{"formula": "aqueous conversion of [VO(C4H4O6)(OH)(H2O)2] (octahedral, singlet, ligand bound by 1 alcohol O and 1 carboxyl O, protonated at alcohol O and carboxyl O) to [VO(C4H5O6)(OH)2] (tetrahedral, singlet, ligand bound by 1 alcohol O, protonated at alcohol O and carboxyl O ×2)", "case": "balanced by liquid water; ligand, in any protonation state: L-tartrate", "xc": "ωB97M-V/SMD//B3LYP-D4 with 12 explicit outer waters and a learned potential's vibrations", "remark": "not checked against measurements; unsure by about 10 kJ/mol", "standard Gibbs energy change at 25 °C [kJ/mol]": 10.0}
{"formula": "the aqueous conversion of [Ag(C2H4NO2)2]⁻ (distorted T-shaped, singlet, ligand bound by 2 amine N and 1 carboxyl O) to [Ag(C2H4NO2)2]⁻ (seesaw, singlet, ligand bound by 2 amine N and 2 carboxyl O)", "case": "ligand, in any protonation state: glycinate", "xc": "PBE0-D3(BJ)/SMD//B3LYP-D4 with no outer waters", "remark": "not checked against measurements", "standard Gibbs energy change at 25 °C [kJ/mol]": 1.9}
{"formula": "aqueous conversion of [Ti(C4H4O6)(H2O)4]⁺ (octahedral, doublet, ligand bound by 1 alcohol O and 1 carboxyl O, protonated at alcohol O and carboxyl O) to [Ti(C4H4O6)(H2O)5]⁺ (pentagonal bipyramidal, doublet, ligand bound by 1 alcohol O and 1 carboxyl O, protonated at alcohol O and carboxyl O)", "case": "balanced by liquid water; ligand, in any protonation state: L-tartrate", "xc": "r2SCAN-D4/SMD//B3LYP-D4 with no outer waters", "remark": "not checked against measurements", "standard Gibbs energy change at 25 °C [kJ/mol]": 21.9}
{"formula": "aqueous conversion of [Co(C2H3O2)3(H2O)3]⁻ (octahedral, quartet, ligand bound by 3 carboxyl O) to [Co(C2H3O2)3(H2O)]⁻ (octahedral, quartet, ligand bound by 5 carboxyl O)", "case": "balanced by liquid water; ligand, in any protonation state: acetate", "xc": "PBE0-D3(BJ)/SMD//B3LYP-D4 with no outer waters", "remark": "not checked against measurements", "standard Gibbs energy change at 25 °C [kJ/mol]": -11.6}
{"formula": "aqueous conversion of [NbO(C10H13N2O8)(H2O)] (distorted pentagonal bipyramidal, singlet, ligand bound by 2 amine N and 3 carboxyl O, protonated at carboxyl O) to [Nb(C10H12N2O8)(OH)(H2O)] (square antiprismatic, singlet, ligand bound by 2 amine N and 4 carboxyl O)", "case": "balanced by liquid water; ligand, in any protonation state: ethylenediaminetetraacetate", "xc": "ωB97M-V/SMD//B3LYP-D4 with no outer waters", "remark": "not checked against measurements", "standard Gibbs energy change at 25 °C [kJ/mol]": 5.1}
{"formula": "aqueous conversion of [Ti(SO4)2(H2O)4] (pentagonal bipyramidal, singlet, ligand bound by 3 sulfuryl O) to [Ti(HSO4)(SO4)(OH)(H2O)3] (octahedral, singlet, ligand bound by 2 sulfuryl O, protonated at sulfuryl O)", "case": "balanced by liquid water; ligand, in any protonation state: sulfate", "xc": "r2SCAN-D4/SMD//B3LYP-D4 with no outer waters", "remark": "not checked against measurements", "standard Gibbs energy change at 25 °C [kJ/mol]": -10.6}
{"formula": "aqueous conversion of [Mn(H2PO4)(H2O)5]²⁺ (octahedral, quintet, ligand bound by 1 phosphoryl O, protonated at phosphoryl O ×2) to [Mn(H3PO4)(OH)(H2O)4]²⁺ (octahedral, quintet, ligand bound by 1 phosphoryl O, protonated at phosphoryl O ×3)", "case": "balanced by liquid water; ligand, in any protonation state: phosphate", "xc": "PBE0-D3(BJ)/SMD//B3LYP-D4 with no outer waters", "remark": "not checked against measurements", "standard Gibbs energy change at 25 °C [kJ/mol]": 1.8}
{"formula": "aqueous conversion of [Ti(C2H8O7P2)(OH)2(H2O)2]²⁺ (octahedral, singlet, ligand bound by 2 phosphoryl O, protonated at alcohol O and phosphoryl O ×4) to [Ti(C2H7O7P2)(OH)(H2O)3]²⁺ (octahedral, singlet, ligand bound by 2 phosphoryl O, protonated at alcohol O and phosphoryl O ×3)", "case": "balanced by liquid water; ligand, in any protonation state: 1-hydroxyethane-1,1-diphosphonate", "xc": "LC-ωPBE-D3(BJ)/SMD//B3LYP-D4 with no outer waters", "remark": "not checked against measurements", "standard Gibbs energy change at 25 °C [kJ/mol]": -10.2}
{"formula": "aqueous conversion of [Sr(C6H6O7)(H2O)6] (dodecahedral, singlet, ligand bound by 2 carboxyl O, protonated at alcohol O and carboxyl O) to [Sr(C6H6O7)(H2O)7] (dodecahedral, singlet, ligand bound by 1 carboxyl O, protonated at alcohol O and carboxyl O)", "case": "balanced by liquid water; ligand, in any protonation state: citrate", "xc": "LC-ωPBE-D3(BJ)/SMD//B3LYP-D4 with no outer waters", "remark": "not checked against measurements", "standard Gibbs energy change at 25 °C [kJ/mol]": 9.5}
{"formula": "aqueous conversion of [TeO2(C6H4O2)(OH)2]²⁻ (octahedral, singlet, ligand bound by 2 phenolic O) to [TeO2(C6H5O2)(OH)3]²⁻ (octahedral, singlet, ligand bound by 1 phenolic O, protonated at phenolic O)", "case": "balanced by liquid water; ligand, in any protonation state: catecholate", "xc": "PBE0-D3(BJ)/SMD//B3LYP-D4 with no outer waters", "remark": "not checked against measurements", "standard Gibbs energy change at 25 °C [kJ/mol]": 28.6}
{"formula": "the aqueous conversion of [WO2(C2H3O2)2(OH)(H2O)]⁻ (distorted octahedral, singlet, ligand bound by 2 carboxyl O) to [WO2(C2H3O2)2(OH)]⁻ (octahedral, singlet, ligand bound by 3 carboxyl O)", "case": "balanced by liquid water; ligand, in any protonation state: acetate", "xc": "ωB97M-V/SMD//B3LYP-D4 with no outer waters", "remark": "not checked against measurements", "standard Gibbs energy change at 25 °C [kJ/mol]": -13.3}
{"formula": "the aqueous conversion of [Mo(C2H4NO2)(OH)3(H2O)] (distorted octahedral, triplet, ligand bound by 1 amine N and 1 carboxyl O) to [MoO(C2H4NO2)(OH)(H2O)2] (octahedral, singlet, ligand bound by 1 amine N and 1 carboxyl O)", "case": "balanced by liquid water; ligand, in any protonation state: glycinate", "xc": "LC-ωPBE-D3(BJ)/SMD//B3LYP-D4 with no outer waters", "remark": "not checked against measurements", "standard Gibbs energy change at 25 °C [kJ/mol]": 31.1}